{"compound": "clean (100)-oriented TiN surface", "system": "RuO4 adsorbed on a full inhibitor layer of thiophene (bound by thiophene → C4H3S* + ½ H2; 3.9 per nm²), less one molecule per cell,, A = 1.78 nm² per cell", "method": "r2SCAN+rVV10", "nearest-neighbor distance from the molecule's O to surface Ti [angstrom]": 1.76, "Δz of the precursor's Ru from the undisturbed layer's top heavy atom, positive above it [angstrom]": -1.1, "q_Bader of the adsorbed molecule [e]": -1.53}
{"compound": "pristine C54-TiSi2(001)", "system": "Mo(CO)6 adsorbed, A = 1.57 nm² per cell", "method": "r2SCAN+rVV10", "remark": "includes a rearrangement of the surface; the adsorbed molecule has a nearly broken bond; the slab has a lower form", "nearest-neighbor distance from the molecule's O to surface Ti [angstrom]": 1.89, "nearest-neighbor distance from the molecule's C to surface Si [angstrom]": 1.89, "nearest-neighbor distance from the molecule's C to surface Ti [angstrom]": 2.15, "Δd_max(C–O)/d0 upon adsorption [%]": 22, "q_Bader of the adsorbed molecule [e]": -4.26}
{"compound": "amorphous TiO2 with 4.1 OH per 100 Å² of surface", "system": "Mo(CO)6 adsorbed, A = 1.46 nm² per cell", "method": "r2SCAN+rVV10", "remark": "one patch of a glass that a learned potential made", "nearest-neighbor distance from the molecule's O to surface Ti [angstrom]": 3.14, "q_Bader of the adsorbed molecule [e]": -0.02}